Computed values

formula; system; functional; remark; result
CoF₂/CoSi₂(110) with mixed Co/Si termination; -; rev-vdW-DF2; some starts fell apart, so it may be short-lived; "closest Co(ads)–Si(surf) contact 2.21 Å; shortest bond from adsorbate Co to surface Co 2.44 Å; closest F(ads)–Co(surf) contact 2.05 Å; d(Co–F) in the adsorbate 1.86 Å"
Co(iPr-amd)2 adsorbed on Co/Si-terminated CoSi(100) precovered with 1.9 N(CH3)2 per nm²; 1.56 nm² cell, iPr-amd: N,N'-diisopropylacetamidinate; rev-vdW-DF2; close to its periodic image, so may depend on the cell's size; "closest Co(ads)–Si(surf) contact 2.24 Å; shortest bond from adsorbate Co to surface Co 2.53 Å; closest N(ads)–Si(surf) contact 1.88 Å; closest N(ads)–Co(surf) contact 2.03 Å; maximum C-C bond length within the adsorbate 1.54 Å; longest C–N bond in the adsorbed species 1.51 Å"